H-covered Si(001)-2×1, strained by +1.5% in its plane, reaction GeH4(g) + H* → GeH3* + H2(g) (exchange with a surface group; the molecule's Ge atom gives one of its own H atoms to the leaving group, and takes the surface's) at a surface Si atom, 2.44 nm² cell; transition-state theory on rev-vdW-DF2//r2SCAN+rVV10 (remark: not checked against measurements; a lower path may exist); log10 of the rate of crossing the barrier in s⁻¹ (from the gas at 1 Torr, per free site, 400 °C) -8.5; log10 of the rate of crossing the barrier in s⁻¹ (from the gas at 1 Torr, per free site, 600 °C) -5.3; log10 of the rate of crossing the barrier in s⁻¹ (from the gas at 1 Torr, per free site, 800 °C) -3.2; log10 of the rate of crossing the barrier in s⁻¹ (from the gas at 1 Torr, per free site, 1000 °C) -1.8; log10 of the rate constant of crossing the barrier in s⁻¹ (from the adsorbed state, 400 °C) -0.6
(100)-(2×1) Si0.5Ge0.5 with one H on each dimer atom, etch step (*Ge)2(*SiH)GeH + HF(g) → (*Ge)2GeHF + *SiH2 (HF breaking the Ge-Si dimer bond), surface unit cell of 1.22 nm²; transition-state theory on RPBE//r2SCAN+rVV10 (remark: r2SCAN+rVV10 missed its lab check on barriers; one random arrangement of the alloy); log10 of the rate of crossing the barrier in s⁻¹ (from the gas at 1 Torr, per free site, 25 °C) -21.2; log10 of the rate of crossing the barrier in s⁻¹ (from the gas at 1 Torr, per free site, 250 °C) -10.6; log10 of the rate of crossing the barrier in s⁻¹ (from the gas at 1 Torr, per free site, 600 °C) -4.9
Ge(100)-2×1 with both atoms of every dimer capped by a single H, reaction Ge-H* + TiCl4 → Ge-TiCl3* + HCl (ligand exchange on a hydrogen-ended surface), surface cell area 1.28 nm²; transition-state theory on HSE06-D3(BJ)//r2SCAN+rVV10 with a ωB97M-V cluster correction (remark: not checked against measurements); log10 of the rate of crossing the barrier in s⁻¹ (from the gas at 1 Torr, per free site, 100 °C) -10.7; log10 of the rate of crossing the barrier in s⁻¹ (from the gas at 1 Torr, per free site, 200 °C) -8.1; log10 of the rate of crossing the barrier in s⁻¹ (from the gas at 1 Torr, per free site, 300 °C) -6.3; log10 of the rate of crossing the barrier in s⁻¹ (from the gas at 1 Torr, per free site, 400 °C) -5.1; log10 of the rate constant of crossing the barrier in s⁻¹ (from the adsorbed state, 100 °C) -6.8; log10 of the rate constant of crossing the barrier in s⁻¹ (from the adsorbed state, 200 °C) -2.7
(101) surface of α-cristobalite SiO2 with a single-silanol density of 4.9 nm⁻², etch step (*O)3Si(CF3) + H2O(g) → (*O)2Si(CF3)(OH) + *OH (H2O breaking the Si-O back bond), 1.63 nm² supercell; transition-state theory on r2SCAN+rVV10 (remark: this method missed its lab check on barriers; a higher saddle may lie on the way); log10 of the rate of crossing the barrier in s⁻¹ (from the gas at 1 Torr, per free site, 25 °C) -11.5; log10 of the rate of crossing the barrier in s⁻¹ (from the gas at 1 Torr, per free site, 250 °C) -5.8; log10 of the rate of crossing the barrier in s⁻¹ (from the gas at 1 Torr, per free site, 600 °C) -2.7; log10 of the rate constant of crossing the barrier in s⁻¹ (from the adsorbed state, 25 °C) -9.7; log10 of the rate constant of crossing the barrier in s⁻¹ (from the adsorbed state, 250 °C) -0.3; log10 of the rate constant of crossing the barrier in s⁻¹ (from the adsorbed state, 600 °C) 4.7
H-covered 4H-SiC(0001) with bilayer steps, apart from the reacting sites, reaction SiF4(g) → SiF3* + F* (dissociative adsorption) at two neighbouring atoms of a step's edge (bare C and bare C), surface cell area 2.62 nm²; transition-state theory on rev-vdW-DF2//r2SCAN+rVV10 (remark: r2SCAN+rVV10 missed its lab check on barriers; a barrierless path may exist; a spin crossing wasn't calculated); log10 of the rate of crossing the barrier in s⁻¹ (from the gas at 1 Torr, per free site, 1100 °C) -1.1; log10 of the rate of crossing the barrier in s⁻¹ (from the gas at 1 Torr, per free site, 1350 °C) -0.4; log10 of the rate of crossing the barrier in s⁻¹ (from the gas at 1 Torr, per free site, 1600 °C) 0.1